Simulation summary

DFT-PBEsol gives tetragonal yttrium fluoroselenide [P4/nmm, tetragonal] (remark: without LO-TO splitting) an ω$_{max}$(Γ) of 267 cm⁻¹. MACE-MPA-0 (machine-learned potential) gives MgTiTa [P4/nmm] a minimum optical phonon frequency ω$_{min}$ at the Γ point (imaginary modes negative) of 84.45 cm⁻¹. DFT-HSE06 gives rhombohedral Al1 In3 P3 Sb1 [R3m, rhombohedral] (+1.12% shear deformation between [0001] and [11$\bar{2}$0]) a calculated lowest direct bandgap of 0.158 eV. MACE-MPA-0 (machine-learned potential) predicts that NaHfZrN3 [C2/m] has a volume of 13 Å^3/atom. DFT-HSE06 gives trigonal Al2 Ba1 Mo1 O9 Sr2 [P$\bar{3}$m1, trigonal] (remark: doubtful: it includes the strain energy of another functional's geometry) a mixing enthalpy with respect to P$\bar{3}$m1 Sr$_{3}$Al$_{2}$MoO$_{9}$ and P$\bar{3}$m1 Ba$_{3}$Al$_{2}$MoO$_{9}$ of 9.424 meV per atom. DFT-PBEsol gives hexagonal Cu1 Rb1 S1 [P6$_{3}$/mmc, hexagonal] a calculated lowest direct bandgap of 0.387 eV. DFT (LDA) gives monoclinic Pd1 Pt5 [C2/m, monoclinic] a heat of formation of 0.0 eV/atom. DFT-PBEsol predicts that trigonal Cu1 Ga2 Pd2 Y1 [P$\bar{3}$m1, trigonal] has a ρ$_{0λ}$ within the basal plane of 9.255 10⁻¹⁶ Ω m², a bulk resistivity × MFP, c direction of 12.75 10⁻¹⁶ Ω m², an isotropic Poisson ratio (VRH) of 0.407, a longitudinal sound speed in the polycrystalline material of 4.190 km/s, a transverse acoustic velocity v$_{T}$ in polycrystalline form of 1.659 km/s and a θ$_{D}$^el of 219.1 K. DFT-HSE06 predicts that chalcopyrite CuBSe$_{2}$ ((100)-plane biaxial strain: -3%) has a calculated lowest direct bandgap of 2.159 eV, an E$_{strain}$ of 14.84 meV per atom and a half-trace of the in-plane stress tensor (compression negative) of -4.774 GPa. PET-OMAD-S (machine-learned potential) predicts that hexagonal ordered ScTe$_{0.5}$Se$_{0.5}$ [P$\bar{6}$m2, hexagonal] has a volume of 22 Å^3/atom. DFT-PBEsol predicts that cubic As4 S8 Si1 [F$\bar{4}$3m, cubic] (under an applied pressure of 1 GPa) (remark: without LO-TO splitting) has an ω$_{max}$(Γ) of 473 cm⁻¹. HISS predicts that tetragonal Cu1 Ga1 V2 [P4/mmm, tetragonal] has a volume of 13 Å^3/atom. r2SCAN+D3(BJ) predicts that monoclinic Hf2 Pt1 S1 Se3 Te2 [Cm, monoclinic] has a volume of 25 Å^3/atom. PET-OMat-S (machine-learned potential) gives rhombohedral Co1 Ir3 Sb4 Se3 Te1 [R3, rhombohedral] a bulk modulus B of 117 GPa. DFT-r2SCAN predicts that half-Heusler TaIrGe ((110)-plane biaxial strain: +1%) has a volume of 18 Å^3/atom. DFT-r2SCAN gives wurtz-kesterite Ag$_{2}$ZnSiS$_{4}$ (ε = -3% along [001], all other strain components zero) a calculated lowest direct bandgap of 2.469 eV. Measurements on unstrained Ag2ZnSiS4 (Pc) find an optical gap of 3.28 eV. HSE06+D3(BJ) predicts that monoclinic Hf1 Se2 Sn1 Te2 [C2/m, monoclinic] has a minimum optical phonon frequency ω$_{min}$ at the Γ point (imaginary modes negative) of 28.36 cm⁻¹. DFT-r2SCAN predicts that tetragonal ordered Ga$_{0.2}$Al$_{0.8}$P [I$\bar{4}$, tetragonal] has a heat of formation of -0.7 eV/atom. r2SCAN+rVV10 predicts that hexagonal yttrium disilicide has a density of states N(E) averaged over approximately E$_{F}$ ± 0.2 eV of 0.552 states/eV per atom and a Fermi-surface average of v$_{F}$ of 7.387 10⁵ m/s. DFT-PBEsol predicts that tetragonal C1 Ge1 Pb2 [I$\bar{4}$2d, tetragonal] has a calculated E$_{gap}$ of 0.0 eV. HSE03 gives Sc4PSe3 [Pm-3m] (+1% biaxial strain in the (111) plane) (remark: without LO-TO splitting) an ω$_{max}$(Γ) of 288 cm⁻¹. DFT-HSE06 predicts that orthorhombic Al3 As1 Bi3 In1 [Amm2, orthorhombic] has a calculated E$_{gap}$ of 0.0 eV. DFT-PBEsol gives Re6AlGe [Pm-3] an isotropic Poisson ratio (VRH) of 0.388, a longitudinal sound speed in the polycrystalline material of 4.849 km/s, a transverse acoustic velocity v$_{T}$ in polycrystalline form of 2.078 km/s and a θ$_{D}$^el of 286.8 K. DFT-r2SCAN predicts that monoclinic Al2 Cu1 Pd1 Zr2 [C2/m, monoclinic] (remark: without LO-TO splitting) has an ω$_{max}$(Γ) of 419 cm⁻¹. r2SCAN+D3(BJ) gives triclinic Mo1 S2 Se2 W1 [P1, triclinic] a heat of formation of -0.9 eV/atom. EAM (force field) predicts that tetragonal Ag1 Co7 [P4/mmm, tetragonal] (remark: without LO-TO splitting) has an ω$_{max}$(Γ) of 307 cm⁻¹. rev-vdW-DF2 gives trigonal As1 Li1 Sn1 [P3m1, trigonal] a bulk modulus B of 23 GPa. PBE0 predicts that triclinic Ge1 Mg4 N8 Si3 [P1, triclinic] (uniaxial strain ∥ [010]: +1.2%) has a calculated E$_{gap}$ of 5.8 eV. DFT-PBEsol predicts that orthorhombic Mo1 Si2 Ti1 [Immm, orthorhombic] has a minimum optical phonon frequency ω$_{min}$ at the Γ point (imaginary modes negative) of -71.99 cm⁻¹. DFT-PBEsol predicts that LiSi2P3 [Imm2] (remark: doubtful: differences from other cells or methods may come from unequal k-meshes, smearings or other settings) has a minimum optical phonon frequency ω$_{min}$ at the Γ point (imaginary modes negative) of 70.48 cm⁻¹. DFT-PBEsol gives monoclinic Hg1 Pb2 S6 Sn3 [C2/m, monoclinic] a volume of 24 Å^3/atom. DFT-HSE06 gives orthorhombic Pt3 Rh1 [Pmmm, orthorhombic] a density of states N(E) averaged over approximately E$_{F}$ ± 0.2 eV of 1.303 states/eV per atom and a Fermi-surface average of v$_{F}$ of 3.853 10⁵ m/s.